DFT results

Calculations on gaseous GaMe (name: methylgallium) with binary-encounter-Bethe (BEB) theory on Hartree-Fock orbitals with an ωB97M-V threshold (remark: not checked against measurements) yield an electron-impact TICS at 8 eV of 0.0184 Å², an electron-impact TICS at 10 eV of 0.581 Å², an electron-impact TICS at 12 eV of 1.09 Å², an electron-impact TICS at 15 eV of 1.88 Å², an electron-impact TICS at 20 eV of 3.47 Å² and an electron-impact TICS at 30 eV of 5.31 Å².

With r²SCAN, we obtain for the Gd_Y defect in trigonal yttrium oxide fluoride (remark: may be far off, from a poor partition) a Bader charge on Gd for defect charge state q = 0 of 2.25 e, a Bader charge on Gd for defect charge state q = -1 of 2.17 e and a Bader charge on Gd for defect charge state q = -2 of 2.08 e.